Computed values

We ran PBE0 on Fe6AlIn3Si6 (space group P1) and found that its calculated band gap is 1.5 eV.
When a neutral H interstitial in MnS2 (space group Pm) (24-atom cell) is calculated with DFT-HSE06, the net spin magnetisation per cell is 1 Bohr magnetons and the largest atomic spin magnetic moment is 3.334 Bohr magnetons.
When an As-for-O substitution in anatase titanium dioxide (space group #141) (sublattice concentration 1/20) is calculated with DFT-HSE06, the unit cell dimension c is 9.731 Å, the mean distance between the dopant and its 3 nearest neighbours is 2.431 Å and the change in cell volume per atom is 6.409 %.
When SrIrZn$_2$ (space group #194) is calculated with DFT-r2SCAN, the mean density of states in a window of roughly ±0.2 eV centred on E$_F$ is 0.529 states/eV per atom.
We ran DFT-HSE06 on Ag$_3$Te (space group #12) and found that its mean density of states in a window of roughly ±0.4 eV centred on E$_F$ is 0.171 states/eV per atom.
When a nanosheet of TaMoS$_2$Se$_2$ (space group #10) (1 monolayer) is calculated with DFT (LDA) (remark: doubtful: it includes the strain energy of another functional's geometry), the ΔE$_f$ is -0.9 eV/atom.
We ran DFT-PBEsol on a neutral Au-on-Ge antisite in SrAuAl4Ge2 (space group R-3m) (32-atom cell) and found that its mean density of states in a window of roughly ±0.4 eV centred on E$_F$ is 0.252 states/eV per atom.
We ran HSE06+D3(BJ) on a nanosheet of Sn$_2$S$_2$SeTe (space group #6) (1 monolayer) (remark: doubtful) and found that its ionization potential (IP) is 6.1 eV.
When a neutral N vacancy (site 3 of 4) in ordered Zr$_{1.25}$Ti$_{0.75}$N (space group #25) (36-site supercell) is calculated with r²SCAN+D3(BJ), the mean density of states in a window of roughly ±0.4 eV centred on E$_F$ is 0.567 states/eV per atom.
We ran WC on Ga2SeSTe (space group Cc) and found that its volume per atom is 27 Å3/atom.
When a Ni-for-Co substitution (next to 6 Fe and 2 Mn) in MnFe$_5$Co$_6$ (space group #12) (sublattice concentration 1/12) is calculated with DFT-PBEsol, the unit cell dimension a is 6.873 Å, the b lattice parameter is 11.92 Å, the unit cell dimension c is 3.968 Å, the mean distance between the dopant and its 8 nearest neighbours is 2.445 Å and the change in cell volume per atom is 0.043 %.
We ran EAM (force field) on ordered TaW$_{0.5}$Mo$_{0.5}$ (space group #99) (remark: without LO-TO splitting) and found that its highest Γ-point phonon frequency is 192 cm⁻¹.
When Be3Zn3Si5GeAs12 (space group P1) is calculated with DFT-r2SCAN, the density ρ is 4.536 g cm⁻³, the mean nearest-neighbour (NN) spacing is 2.325 Å, the unit cell dimension a is 6.664 Å, the b lattice parameter is 6.664 Å, the unit cell dimension c is 12.26 Å and the average distance between Si and its 4 nearest neighbours is 2.366 Å.
When a neutral La vacancy in LaRhSi$_2$ (space group #11) (32-site supercell) is calculated with GAM, the mean density of states in a window of roughly ±0.4 eV centred on E$_F$ is 0.575 states/eV per atom.
We ran DFT-r2SCAN on the (100) surface of NaNiO2 (space group Pmmn) (7.0 Å film) and found that its electron work function is 4.1 eV.
We ran r²SCAN+D3(BJ)-ATM on a Hg-for-In substitution in InAl$_6$Sb$_7$ (space group #160) (sublattice concentration 1/4) (remark: doubtful: the moment doesn't fit the electron count, so bands are partly filled on this k-mesh) and found that its net spin magnetisation per cell is 0.554 Bohr magnetons and its largest atomic spin magnetic moment is 0.074 Bohr magnetons.
When a (110)-oriented slab of CoGaGe (film thickness ~10 Å, plane indexed on the ordered lattice) is calculated with DFT-PBEsol, the electron work function is 4.7 eV.
We ran r²SCAN+rVV10 on a (1 0 1)-oriented surface of YHfNi (space group #129) (film 14.6 angstroms in thickness) and found that its mean density of states in a window of roughly ±0.2 eV centred on E$_F$ is 0.911 states/eV per atom.
We ran HISS on a neutral Au vacancy (4-fold site) in Ba$_2$Au$_3$Sn$_4$Ge (space group #115) (30-site supercell) and found that its mean density of states in a window of roughly ±0.4 eV centred on E$_F$ is 0.344 states/eV per atom.
When SrRu$_2$Ga$_5$ (space group #12) is calculated with DFT-r2SCAN, the volume per atom is 19 Å3/atom.
When YScInN$_3$ (space group #59) is calculated with DFT-PBEsol (remark: without LO-TO splitting), the highest Γ-point phonon frequency is 588 cm⁻¹.
When MgY$_2$Ag$_5$ (space group #139) is calculated with MS-PBEl, the mean density of states in a window of roughly ±0.4 eV centred on E$_F$ is 0.496 states/eV per atom.
We ran DFT-HSE06 on a neutral N vacancy in CuH$_3$NCl (space group #199) (48-atom cell, chemical potentials of the pure elements) (remark: doubtful: it includes the strain energy of another functional's geometry) and found that its formation energy is 5.6 eV.
When germanium dioxide (space group #12) is calculated with DFT-r2SCAN, the average distance between Ge and its 6 nearest neighbours is 1.898 Å.